Simulation summary

M06-SX predicts that WMo3Se8 in P-6m2 (-1% biaxial strain in the (0001) plane) has a calculated E$_{gap}$ of 1.63 eV. HSE06+D3(BJ) gives Nb$_2$PdS$_6$ in C2/m (uniaxial strain ∥ [010]: +2%, transverse dimensions constant) (remark: doubtful) a calculated E$_{gap}$ of 0.28 eV. TASK gives CSe2 in R-3c (at 1 GPa) a calculated E$_{gap}$ of 2.84 eV. DFT (r2SCAN) predicts that InAl5SbAs5 in P3m1 (at 4 GPa) has a calculated E$_{gap}$ of 1.03 eV. LAK predicts that Sc$_2$MgN in P6$_3$/mmc (+3% equibiaxial strain in (0001)) has a calculated E$_{gap}$ of 0.00 eV. hybrid DFT (HSE06) gives AuHfSi$_2$ in P4/nmm a calculated E$_{gap}$ of 0.00 eV. DFT (PBEsol) predicts that Ir$_3$Si in I4/mcm (-3% equibiaxial strain in (110)) has a calculated E$_{gap}$ of 0.00 eV. B1WC predicts that Cu$_2$Mg$_2$Ba$_3$As$_4$ in P$\bar{3}$m1 (-1% axial strain in the [11$\bar{2}$0] direction) has a calculated E$_{gap}$ of 0.94 eV. r²SCAN+rVV10 predicts that Ir$_2$Ru$_4$Sc$_3$Hf$_3$ in P4/mmm has a calculated E$_{gap}$ of 0.00 eV. DFT (PBEsol) gives Nb$_2$La$_2$O$_7$ in C2/m (in the unit cell of La$_2$Ti$_2$O$_7$) (remark: doubtful: a missing or small moment may come from starting with too little spin, or none) a calculated E$_{gap}$ of 0.00 eV. r²SCAN+rVV10 predicts that HfTi3CN2 in P1 (-2.4% uniaxial strain along [100]) has a calculated E$_{gap}$ of 0.00 eV. GW (G0W0@HSE06) predicts that KGeP in P63mc has a calculated E$_{gap}$ of 1.75 eV. hybrid DFT (HSE06) predicts that cubic double perovskite NbAlSr$_2$O$_6$ (uniaxial strain ∥ [111]: +3.6%, transverse dimensions constant) has a calculated E$_{gap}$ of 4.45 eV. HSE12 predicts that Sn2ZrPbO6 in P4mm (at 7.5 GPa) has a calculated E$_{gap}$ of 3.02 eV. DFT (r2SCAN) predicts that GeAs$_2$O$_7$ in P6$_3$/m (in the unit cell of SiAs$_2$O$_7$) has a calculated E$_{gap}$ of 3.90 eV. hybrid DFT (HSE06) gives Ag$_3$Ni$_2$Y$_3$ in P$\bar{6}$2m (+2% equibiaxial strain in (0001)) a calculated E$_{gap}$ of 0.00 eV. DFT (LDA) gives ZnCd$_3$S$_2$Te$_2$ in R3m a calculated E$_{gap}$ of 0.00 eV. MS-PBEl gives Ag$_6$AsPO$_8$ in R3 (-4.5% equibiaxial strain in (10$\bar{1}$0)) (remark: doubtful: the cells may differ in a second way, such as a distortion that only some of them made, so their differences needn't come from the stated change) a calculated E$_{gap}$ of 0.25 eV. ωB97X predicts that SO$_2$Cl$_2$ in Fdd2 (at p = 1 GPa) has a calculated E$_{gap}$ of 11.18 eV. hybrid DFT (HSE06) gives NiRu$_5$W$_2$ in Amm2 (under biaxial strain of +2% in the (001) plane, other dimensions fixed) a calculated E$_{gap}$ of 0.00 eV. DD-RSH-CAM predicts that V$_2$MnPbK$_2$O$_8$ in P$\bar{3}$m1 has a calculated E$_{gap}$ of 6.02 eV. GLLB-SC predicts that Zn$_3$Mg$_3$S$_2$Se$_4$ in P3m1 has a calculated E$_{gap}$ of 3.04 eV. HSE06+D3 gives C$_4$H$_{12}$F$_4$O$_2$Se$_2$Sn$_2$ in P$\bar{1}$ a calculated E$_{gap}$ of 4.75 eV. GW (G0W0@r²SCAN) predicts that AlAuMg$_2$Te$_4$ in I$\bar{4}$2m has a calculated E$_{gap}$ of 2.35 eV. hybrid DFT (HSE06) gives Y5Cu4Al in P4/mmm (on the lattice of Sc5Cu4Al) a calculated E$_{gap}$ of 0.00 eV. HSE12s gives InZr$_6$Hf in Amm2 (+1.6% axial strain in the [001] direction) a calculated E$_{gap}$ of 0.00 eV. hybrid DFT (HSE06) gives Hf$_2$Sc$_3$N$_4$ in R$\bar{3}$m (+1% axial strain in the [0001] direction) a calculated E$_{gap}$ of 0.00 eV. DFT (PBEsol) gives ordered Mg$_{0.5}$Hg$_{0.5}$Se in P$\bar{4}$m2 a calculated E$_{gap}$ of 0.38 eV. vdW-DF-cx gives C$_4$Br$_4$S$_3$ in P$\bar{1}$ (at p = 3 GPa) a calculated E$_{gap}$ of 1.19 eV. rVV10 gives C$_8$H$_{12}$O$_4$ in P$\bar{1}$ (at p = 2 GPa) a calculated E$_{gap}$ of 3.05 eV. hybrid DFT (HSE06) predicts that CsGeBiI$_6$ in P312 has a calculated E$_{gap}$ of 3.11 eV. hybrid DFT (HSE06) gives HgAuCsSe$_2$ in Cmme (in the unit cell of CsAuHgS$_2$) a calculated E$_{gap}$ of 2.07 eV.